At the PBEsol level, Sr2RhFeGe2 (space group P-4m2) shows a mass density of 5.937 g/cc, an average nearest-neighbor distance ⟨dNN⟩ of 2.673 angstrom, a lattice parameter a of 4.174 angstrom, a lattice constant c of 7.692 angstrom and an avg. NN distance at the Ge site (4 neighbors) of 2.422 angstrom.